DFT results

According to harmonic transition-state theory on rev-vdW-DF2, decomposition of adsorbed RhCl(CO) to adsorbed RhCl and adsorbed CO on the Rh(100) surface (remark: this method missed its lab check on barriers) has a log₁₀ of the forward rate constant k_f (s⁻¹) at 200 °C of 8.7, a log₁₀ of the forward rate constant k_f (s⁻¹) at 300 °C of 9.5, a log₁₀ of the forward rate constant k_f (s⁻¹) at 400 °C of 10.0 and a log10(k_rev/s⁻¹) at 300 °C, per site at unit coverages of 10.0.

At the harmonic transition-state theory on r²SCAN+rVV10//rev-vdW-DF2 level, the H-elimination step cyclo[CH2CH2CH2CH2CH]* → cyclo[CH2CH2CH2CHCH]* + H* on an Ir(100) slab (remark: the same calculation in rev-vdW-DF2 missed its lab check on barriers) shows a log₁₀ of the forward rate constant k_f (s⁻¹) at 200 °C of 11.5, a log₁₀ of the forward rate constant k_f (s⁻¹) at 300 °C of 11.8, a log₁₀ of the forward rate constant k_f (s⁻¹) at 400 °C of 11.9 and a log10(k_rev/s⁻¹) at 300 °C, per site at unit coverages of 4.2.